According to r2SCAN on HSE06 geometries, a Mg substitutional on Hf in orthorhombic hafnium oxide (space group Pca21) (charge -1, spin 1/2, about C1 symmetry, nucleus: O with 3 Hf at 2.02 to 2.21 Å, 2.6 Å from the atom with the most spin) (remark: this charge is never the stable one; the electron may be partly the host's own; in a test radical the isotropic part was over 25% off the all-electron value) has a ¹⁷O hyperfine coupling (A_xx + A_yy + A_zz)/3 of -16.4 MHz and a uniaxial hyperfine constant b of the oxygen-17 nucleus (A∥ = a + 2b) of -14.6 MHz.